DFT results

At the r2SCAN+U level, CuGdO3 [No. 167] shows a formation energy of -2.2 eV per atom.
At the r²SCAN level, HfMnSi [Pnma] shows a formation energy of -0.7 eV per atom.
According to r²SCAN, TcVHf [No. 74] has a formation energy of -0.4 eV per atom.
According to vdW-DF-cx, AlGeTe [No. 166] has a formation energy of -0.2 eV per atom.
According to r²SCAN, SnGeO4 [No. 113] has a formation energy of -1.8 eV per atom.
At the r2SCANh level, Sn3Ca4O10 [No. 64] shows a formation energy of -2.4 eV per atom.
According to r²SCAN, Hf3AsN [No. 63] has a formation energy of -1.3 eV per atom.
According to r²SCAN, BeZn3Te4 [No. 121] has a formation energy of -0.5 eV per atom.
According to r²SCAN, AlTi2 [No. 194] has a formation energy of -0.3 eV per atom.
According to r²SCAN, C14 Be2W has a formation energy of -0.3 eV per atom.
According to r2SCAN+rVV10, BaCsF3 [No. 161] has a formation energy of -3.6 eV per atom.
According to r²SCAN, SrSi7P10 [No. 1] has a formation energy of -0.3 eV per atom.
At the r²SCAN level, Al2Fe21B6 [No. 225] shows a formation energy of -0.2 eV per atom.
According to r²SCAN, TaMgLaSrO6 [No. 7] has a formation energy of -3.4 eV per atom.
At the r²SCAN level, AlZr2Si [No. 38] shows a formation energy of -0.8 eV per atom.
According to r²SCAN, Ti3TaIn2N2 [P3m1] has a formation energy of -1.1 eV per atom.
At the r²SCAN level, SnIn4O7 [No. 31] shows a formation energy of -1.6 eV per atom.
At the r²SCAN level, Ti2As [No. 139] shows a formation energy of -0.9 eV per atom.
According to r2SCAN+rVV10, In2Rb3Sb3 [No. 63] has a formation energy of -0.5 eV per atom.
At the rev-vdW-DF2 level, GeTe3 [No. 25] shows a formation energy of 0.0 eV per atom.
At the r2SCAN+rVV10 level, Mo2Te3Se [No. 156] shows a formation energy of -0.4 eV per atom.
According to r²SCAN, LiKTe [No. 129] has a formation energy of -1.3 eV per atom.
At the r2SCAN+rVV10 level, BaAg2SiTe4 [I-42m] shows a formation energy of -0.6 eV per atom.
According to r²SCAN, Al4Hf2C5 [No. 166] has a formation energy of -0.5 eV per atom.